{"compound": "monoclinic HfO₂", "system": "Se replacing O, charge -1, spin 1/2, on the O site with 3 Hf at a mean 2.08 Å, about C1 symmetry, nucleus: Hf with 7 O at 2.05 to 2.27 Å, 5.53 Å from the atom with the most spin", "method": "DD-PBE0 on HSE06 geometries", "remark": "hardly checked against measurements for such a metal; the orbital term is left out, and may be large; the isotropic part lacks core polarization", "¹⁷⁷Hf Fermi contact hyperfine interaction [MHz]": 11.1, "¹⁷⁷Hf anisotropic hyperfine parameter b (A∥ = a + 2b) [MHz]": -0.29}